Computed values

When the (010) facet of orthorhombic magnesium silicon nitride (Pna21, No. 33) is calculated with r2SCAN meta-GGA, the surface energy per unit area is 2.16 J/m2.

We ran r2SCAN meta-GGA on the (110) facet of Tl2CdSiTe4 (I-42m, No. 121) and found that its ionization potential is 4.68 eV.

When Li6SrBi2Te (R3m, No. 160) (temperature: 600, bands: hse06, carriers: electrons, doping: 19) is calculated with perturbation theory (r²SCAN), the optical dielectric constant (AMSET input) is 8.5.

When LiCa3Mg5P5S (P3m1) is calculated with r²SCAN with independent particles and G0W0's gap, where absorption reaches 1 per μm (remark: by direct transitions alone, 1.00 eV above the indirect gap), the photon energy at α = 1 × 10⁴ cm⁻¹ is 3.67 eV.

We ran r2SCAN meta-GGA on the (041) facet of GdFeNi4 (Cmmm, No. 65) and found that its surface energy per unit area is 2.06 J/m2.

We ran vdW-DF-cx on Li3BeC2 (Cm, No. 8) and found that its E_f is -0.02 eV per atom.

We ran r²SCAN+rVV10 on HfGaSb (P4/nmm, No. 129) and found that its cell volume per atom is 21.0 A^3/atom.

When Mn3Sb (P63/mmc, No. 194) is calculated with r2SCAN meta-GGA, the E_f is -0.03 eV per atom.